According to HSE06+D3(BJ), PdNb2S6 (C2/m) (+2% uniaxial strain along [010], other dimensions held) (remark: doubtful) has a computed electronic band gap of 0.28 eV.